{"formula": "interface-adjacent O vacancy for o-HfO₂(100) on a-SiO₂", "case": "3.0 Å into the orthorhombic HfO2 from interface 2, at a site bonded to 4 Hf", "xc": "TASK", "remark": "one site in one model; the same calculation in HSE06 missed its lab check", "ε(0/-2) − E_VBM (orthorhombic HfO₂) [eV]": 4.89}